Computed values

## rock salt strontium monoxide, (110) surface, 7.2 Å thick layer
PBE results
remark: doubtful: it includes the strain energy of another functional's geometry
surface formation energy: 1.08 J/m2

## LiGaTe2 (R3m), (11-20) surface, 19.8 Å film
PBE results
surface formation energy: 0.13 J/m2

## ZrTiN2 (P4/mmm), (110) surface, 8.8 Å film
LDA results
remark: doubtful: it includes the strain energy of another functional's geometry
surface formation energy: 1.70 J/m2

## MoC (F-43m), (110) surface, 6.6 Å film
PET-OMat-S (machine-learned potential) results
surface formation energy: 1.53 J/m2

## InGaAlP$_{3}$ (Cm), (010) surface, 5.9 Å thick layer
SevenNet-0+D3(BJ) (machine-learned potential) results
surface formation energy: 0.95 J/m2

## L12 Fe$_{3}$Ge, (111) surface, 4.1 Å thick layer
MACE-MPA-0 (machine-learned potential) results
surface formation energy: 1.51 J/m2

## Zn$_{3}$O$_{2}$S (Imm2), (100) surface, 3.5 Å thick layer
MACE-MPA-0 (machine-learned potential) results
surface formation energy: 0.42 J/m2

## IrCoSi$_{2}$ (P2$_{1}$), (001) surface, 9.2 Å thick layer
PBE results
remark: doubtful: it includes the strain energy of another functional's geometry
surface formation energy: 1.45 J/m2

## hcp Ag (P63/mmc), (11-20) surface, 7.2 Å film
SCC-DFTB (tight binding) results
surface formation energy: 1.26 J/m2
measured: Ag (Fm-3m): mean surface energy = 1.1 J/m² (solid-vapour, at the melting point)

## Al$_{4}$PAs$_{2}$Sb (Cm), (010) surface, 4.1 Å thick layer
optB88-vdW results
surface formation energy: 0.68 J/m2

## WAl$_{12}$ (Im$\bar{3}$), (001) surface, 3.8 Å thick layer
PET-OMAD-S (machine-learned potential) results
surface formation energy: 1.37 J/m2

## tetragonal tungsten silicide, (100) surface, 4.8 Å thick layer
PBE results
surface formation energy: 2.63 J/m2